Task: estimate the r2SCAN+D3(BJ) result for GaSBr (#12) (at the lattice parameters of AlSBr).
Answer: frequency of the lowest Γ-point optical mode (negative values denote imaginary frequencies) 42.83 cm⁻¹

Task: estimate the PET-OMat-S (machine-learned potential) result for BeHg2STe2 (#156).
Answer: frequency of the lowest Γ-point optical mode (negative values denote imaginary frequencies) -130.4 cm⁻¹

Q: What does PET-OMAD-S+D3(BJ) (machine-learned potential) give for Al2SeSCl2 (#2) (remark: doubtful: it relaxed to a cell whose proportions differ from the given one's by over 8%)?
A: The frequency of the lowest Γ-point optical mode (negative values denote imaginary frequencies) is 49.45 cm⁻¹.

Task: estimate the DFT-HSE06 result for the barium strontium tantalum oxide Ba3SrTa2O9 (#164) (+1.2% isotropic strain within the (10-10) plane).
Answer: frequency of the lowest Γ-point optical mode (negative values denote imaginary frequencies) -88.90 cm⁻¹